Simulation summary

At the r2SCAN + spin-orbit coupling level, skutterudite IrP3 in Im-3 (remark: The undoped crystal's own electrons and holes change the coefficient by 10 μV/K or more up to 10¹⁸ per cm³ at 600 K and up to 10¹⁹ at 900 K, and the second set's often at heavier doping and lower temperature too. Those values hang on the gap, and on giving electrons and holes the same relaxation time. r2SCAN usually makes a gap too narrow. HSE06 gives these bands a gap of 0.78 eV) shows a thermoelectric power of the undoped crystal at room temperature with density-of-states scattering of 564 μV K⁻¹, a thermoelectric power of the undoped crystal at 600 K with density-of-states scattering of 266 μV K⁻¹ and a thermoelectric power of the undoped crystal at 900 K with density-of-states scattering of 177 μV K⁻¹.
According to r2SCAN, tungstenite (WS2) in P63/mmc, No. 194 has a temperature derivative of the valence band maximum energy at room temperature without thermal expansion of -0.01 meV/K, a zero-point renormalization of the valence band maximum at fixed lattice parameters of 0.00 meV and a phonon-induced shift of the valence band top at room temperature in a fixed cell of -2 meV.
According to r2SCAN+rVV10, tetragonal Tl2CdSnTe4 (thallium cadmium tin telluride) in I-42m, No. 121 has a Tl c-axis RMS displacement at 298 K of 0.194 Å, a Tl RMS displacement ⊥ c at 298 K of 0.208 Å, a Cd c-axis RMS displacement at 298 K of 0.118 Å, a Cd RMS displacement ⊥ c at 298 K of 0.177 Å, a Sn c-axis RMS displacement at 298 K of 0.112 Å and a Sn RMS displacement ⊥ c at 298 K of 0.140 Å.
According to r2SCAN, trigonal CaMg2N2 (calcium magnesium nitride) in P-3m1, No. 164 (T/K = 600) has a lattice thermal conductivity along the a axis of 7.8 W m-1 K-1, a lattice thermal conductivity along [010] of 7.8 W m-1 K-1 and a c-axis lattice thermal conductivity of 6.2 W m-1 K-1.